Computed values

When a slab model of the (001) surface of Al12Cr (thickness ≈ 8 Å, Si substituted for the outermost Al) is calculated with HSE06, the work function is 4.37 eV.